Calculated properties

Crystal, Symmetry, Theory, Remark, ΔHf [eV per atom]
AlScSi2O7, C2, PBE, -, -3.00
VTaSe4, P-6m2, LDA, doubtful: it includes the strain energy of another functional's geometry, -0.76